Computed values

Cs3RbNa2As2 (P3m1), on the lattice of Cs3RbNa2P2 by B3PW91 → calculated bandgap 1.31 eV
trigonal PbTiS2Se2 (No. 156) by r²SCAN+rVV10 → lowest zone-center optical phonon frequency (negative if imaginary) 13.47 cm⁻¹
triclinic Al2TeSBr2 (No. 2) by rVV10 → mean atomic volume 29.6 Å³ per atom
triclinic gallium trichloride (No. 2) by DD-r²SCANH+SOC → calculated bandgap 7.78 eV
cubic Y3AlN (No. 221) by DFT-LDA → lowest zone-center optical phonon frequency (negative if imaginary) 140.4 cm⁻¹
orthorhombic FeSeS (No. 31), [010], [001] shear strain component = +0.75% by PET-OMat-S (machine-learned potential) → E_strained − E_unstrained 0.341 meV/atom, shearing stress (τ) 0.926 GPa
tetragonal BaInN (No. 129) by DFT (PBEsol) → stiffness matrix element C33 141.2 GPa, stiffness matrix element C44 24.78 GPa, Poisson's ratio ν_H in the Hill approximation 0.290, v_L (polycrystal) 3.720 km/s, polycrystalline transverse sound velocity 2.021 km/s, elastic Debye temperature θ_D 235.8 K
rhombohedral InGa2B2P5 (No. 160), pressure: 1.5 GPa by hybrid DFT (HSE06) → calculated smallest valence-to-conduction band gap at the same k-point 1.086 eV